Computed values

Compound; Case; Functional; Remark; Result
CH3CH2CH2CH3 on η2-CuAl(001), Al/Cu termination, axes chosen so that b < c < a; -; rev-vdW-DF2; -; longest C-C bond length in the adsorbate 1.53 Å
Ni(EtCp)2 adsorbed on Al/Ni-terminated NiAl(110) precovered with 2.4 (EtCp) per nm²; 1.64 nm² cell; rev-vdW-DF2; the search may have missed a lower arrangement of the layer; "longest C-C bond length in the adsorbate 1.53 Å; longest Ni-C bond length in the adsorbate 2.21 Å"